TaNd3O7 (C2221) by DFT-r2SCAN → Ta–O nearest-neighbor distance 1.93 Å, Nd–O nearest-neighbor distance 2.31 Å
InCu3Sc4 (R-3m) by DFT-r2SCAN → Sc–Cu nearest-neighbor distance 2.68 Å, Sc–In nearest-neighbor distance 2.95 Å
C3H5NO2SZn (P212121) by r2SCAN+rVV10 → N–H nearest-neighbor distance 1.02 Å, H–C nearest-neighbor distance 1.09 Å, C–O nearest-neighbor distance 1.24 Å, C–S nearest-neighbor distance 1.83 Å, Zn–O nearest-neighbor distance 1.99 Å
C19H12F6O (Pc) by r2SCAN+rVV10 → C–H nearest-neighbor distance 1.08 Å, C–O nearest-neighbor distance 1.23 Å, smallest carbon–carbon separation d_min 1.34 Å, C–F nearest-neighbor distance 1.34 Å
In14Pt11Ce6 (C2/m) by DFT-r2SCAN → Pt–In nearest-neighbor distance 2.72 Å, Ce–Pt nearest-neighbor distance 2.78 Å, smallest platinum–platinum separation d_min 2.80 Å
W4Cr5 (I4/mmm) by DFT-r2SCAN → W–Cr nearest-neighbor distance 2.61 Å, smallest chromium–chromium separation d_min 2.62 Å
Ga6Ir7Hf4 (Im-3m) by DFT-r2SCAN → Ir–Ga nearest-neighbor distance 2.50 Å, Hf–Ir nearest-neighbor distance 2.88 Å
TiAgNaBr6 (P312) by r2SCAN+rVV10 → Ti–Br nearest-neighbor distance 2.52 Å, Ag–Br nearest-neighbor distance 2.81 Å, Na–Br nearest-neighbor distance 2.95 Å
Mo2InRbO8 (P-3m1) by DFT-r2SCAN → Mo–O nearest-neighbor distance 1.72 Å, In–O nearest-neighbor distance 2.13 Å, Rb–O nearest-neighbor distance 3.02 Å
Mn4LiO8 (P212121) by r2SCAN+U → Mn–O nearest-neighbor distance 1.84 Å, Li–O nearest-neighbor distance 1.93 Å
Ni14MoTa (P4/mmm) by DFT-r2SCAN → smallest nickel–nickel separation d_min 2.46 Å, Mo–Ni nearest-neighbor distance 2.52 Å, Ta–Ni nearest-neighbor distance 2.52 Å
VNi3Te4 (P-43m) by DFT-r2SCAN → Ni–Te nearest-neighbor distance 2.50 Å, V–Te nearest-neighbor distance 2.56 Å
Zn5Ca (Cmcm) by DFT-r2SCAN → smallest zinc–zinc separation d_min 2.50 Å, Ca–Zn nearest-neighbor distance 3.16 Å
Pd6Ni2Mn (C2/m) by DFT-r2SCAN → Mn–Pd nearest-neighbor distance 2.60 Å, Ni–Pd nearest-neighbor distance 2.63 Å
AlK2HF4 (P4/mmm) by DFT-r2SCAN → Al–H nearest-neighbor distance 1.75 Å, Al–F nearest-neighbor distance 1.79 Å, K–F nearest-neighbor distance 2.76 Å
Zn2Pd (C2/c) by DFT-r2SCAN → Pd–Zn nearest-neighbor distance 2.61 Å